Calculated properties

crystal & space group & case & theory & remark & result \\
\hline
orthorhombic In4SiGeS2Te4 & Amm2 & 1.5 GPa & r²SCAN & doubtful: this method may have relaxed the cell to another structure than the given one & density of states within about 0.4 eV of the Fermi level 0.379 states/eV per atom \\
tetragonal BeCuAgGeTe4 & I-4 & - & r²SCAN+SOC & - & density of states within about 0.4 eV of the Fermi level 0.224 states/eV per atom; energy of mixing from BeCu2GeTe4 and BeAg2GeTe4 in the I-42m structure 6.694 meV/atom \\
trigonal Mo4S2Se5Te & P3m1 & fixed Ti4S2Se5Te cell & rVV10 & - & density of states within about 0.4 eV of the Fermi level 0.769 states/eV per atom \\
cubic Ti3GaN & Pm-3m & - & HISS & - & density of states within about 0.4 eV of the Fermi level 0.730 states/eV per atom; highest zone-centre vibration of the computed cell 670.0 cm⁻¹ \\
trigonal Pd9InSb2 & P-3m1 & +2.25% shear, axes [0001] and [1-100] & HSE06 & - & density of states within about 0.4 eV of the Fermi level 0.258 states/eV per atom; energy relative to the unstrained cell 1.273 meV/atom; shear stress 1.096 GPa \\
tetragonal Mn3RhAs & P-4m2 & - & LDA & doubtful: it relaxed to a cell whose proportions differ from the given one's by over 8% & density of states within about 0.4 eV of the Fermi level 1.470 states/eV per atom; largest spin moment on one atom 0.440 μB \\
cubic AgCr4NiTe8 & F-43m & - & PBEsol & - & density of states within about 0.4 eV of the Fermi level 0.470 states/eV per atom; spin polarisation near the Fermi level 30.16 %; shear modulus (Hill average) 19.52 GPa; Young's modulus (Hill average) 53.39 GPa; elastic constant C11 95.94 GPa; elastic constant C12 52.79 GPa \\
tetragonal GdIr2Si2 & I4/mmm & +2% (001) biaxial strain & rev-vdW-DF2+U+SOC & - & density of states within about 0.4 eV of the Fermi level 0.362 states/eV per atom; largest spin moment on one atom 6.874 μB; largest orbital moment on one atom, in size 0.002 μB \\
monoclinic Rh10SnPb & C2/m & +2% strain along the [100] axis, no transverse cell relaxation & r²SCAN & - & density of states within about 0.4 eV of the Fermi level 1.225 states/eV per atom; energy relative to the unstrained cell 6.162 meV/atom; uniaxial stress, positive in tension 6.229 GPa \\
tetragonal Zr8AgAuGa2 & P422 & - & r²SCAN+SOC & - & density of states within about 0.4 eV of the Fermi level 1.068 states/eV per atom \\
monoclinic Zr2WN3 & C2/m & - & AM05 & - & density of states within about 0.4 eV of the Fermi level 0.386 states/eV per atom \\
orthorhombic Zr2TaIr & Cmmm & - & PBEsol & - & density of states within about 0.4 eV of the Fermi level 0.906 states/eV per atom; highest zone-centre vibration of the computed cell 218.1 cm⁻¹ \\